Simulation summary

Formula, Space group, Theory, Plasma frequency [eV], Rms Fermi velocity [×10⁵ m/s], Resistivity times mean free path [×10⁻¹⁶ Ω m²], Lowest plasma frequency [eV], Highest plasma frequency [eV], Resistivity times mean free path along best axis [×10⁻¹⁶ Ω m²]
CsAu5Ga9, P63/mmc, r2SCAN, 3.81, 6.03, 22.4, 3.67, 4.07, 20.2
Ca4IrO6, R-3c, r2SCAN, 0.22, 0.79, 846, 0.15, 0.25, 663
AgCuAs2Se4, Fmm2, r2SCAN+rVV10, 2.51, 5.08, 44.3, 1.22, 3.32, 27.3
KCrCl2F, P4/mmm, r2SCAN+U, 0.33, 1.55, 762, 0.07, 0.40, 519
RbKHgZnAs2, P3m1, r2SCAN+rVV10, 0.54, 3.66, 752, 0.07, 0.67, 506
Ca2Pt4Ga3Bi, P-4m2, r2SCAN, 3.82, 5.63, 20.6, 3.24, 4.08, 17.4
La3Pd4Ga2, C2/m, r2SCAN, 3.18, 3.41, 18.4, 2.49, 3.64, 14.5
La2Cu2Zn, C2/c, r2SCAN, 2.89, 2.93, 18.6, 2.51, 3.35, 14.0
LaCo6Ga6, Immm, r2SCAN, 3.62, 4.12, 17.8, 2.91, 4.30, 12.5
Y8Sn3BiTe4, R-3m, r2SCAN+rVV10, 2.76, 6.94, 45.3, 2.72, 2.77, 44.6
VPt4, I4/m, r2SCAN, 3.21, 2.32, 12.1, 3.19, 3.25, 12.1
LaPd4Te2, P42/mnm, r2SCAN, 2.40, 2.74, 27.5, 1.62, 3.47, 15.4